Simulation summary

Crystal & Space group & System & Method & Remark & Result \\
\hline
SrPbSn2O6 & P4/nbm & - & MACE-MPA-0 (machine-learned potential) & - & ΔH_f -2.0 eV per atom \\
NaCuPS4 & I-4 & - & WC & doubtful: the run may have ended in a false, metastable or unconverged electronic or spin state & net magnetic moment μ 0.0 μ_B/atom \\
Cs2InH5 & P4/mmm & uniaxial [110] strain of -1% & BLYP & - & calculated min. direct gap 2.107 eV \\
HfTi2Si3 & P-1 & - & GGA-PBEsol & - & average volume per atom 15 A^3/atom \\